Simulation summary

| crystal | case | method | remark | Hf 4f7/2 binding energy (referenced to the vacuum level of the adsorbate-free surface, calibrated to one measured line) [eV] |
|---|---|---|---|---|
| hydroxyl-covered monoclinic HfO2(-111) with OH densities of 2.3 nm⁻² (terminal) and 2.3 nm⁻² (bridging) | surface Hf atom (bonded to 6 O, and to Cl of the adsorbate; 1.6 Å below the adsorbate-free surface's top heavy atom; one of 2 alike) beside the adsorbed product of the step O-H* + TaCl5 → O-TaCl4* + HCl, adsorbed at an areal density of 0.76/nm² | r2SCAN ΔSCF on r2SCAN+rVV10 geometries | its lab check passed, but had no case like this; its calibration, in a metal, may not carry over; the product may have lower forms; less sure for a transition metal in a compound | 21.56 |